Calculated properties

Q: What does r²SCAN+rVV10 give for an N atom (bonded to 3 H, and to Si of the surface; donating 2 H bonds to N) of intact adsorbed NH3 on bare β-Si3N4(0001) (coverage 0.67 per nm²) (remark: the surface is metastable, as it has a lower form)?
A: The shortest bond length N-H is 1.01 Å, the longest bond length N-H is 1.06 Å, the bond length N-Si (to the surface) is 1.84 Å, the shortest hydrogen-bond length from H to its acceptor (donated to N) is 1.73 Å and the height above the adsorbate-free surface's top heavy atom is 1.1 Å.

Q: What does r²SCAN+rVV10 give for an N atom (in C2H7AlN; bonded to 2 H and Al; accepting 2 H bonds from N, donating an H bond to N) of the adsorbed product of the step N-AlEt2* + NH3 → N-AlEt(NH2)* + C2H6 (earlier: AlEt3 monomer binds at N-H and loses Et as C2H6) on NH2/H-terminated AlN(10-10) (one NH2 on each top-layer Al, one H on each top-layer N) (coverage 1.08 × 10¹⁴ cm⁻²) (remark: the product may have lower forms)?
A: The shortest bond length N-H is 1.01 Å, the longest bond length N-H is 1.02 Å, the bond length N-Al is 1.84 Å, the shortest hydrogen-bond length from H to its acceptor (accepted from N) is 2.10 Å, the hydrogen-bond length from H to its acceptor (donated to N) is 2.23 Å and the height above the adsorbate-free surface's top heavy atom is 0.9 Å.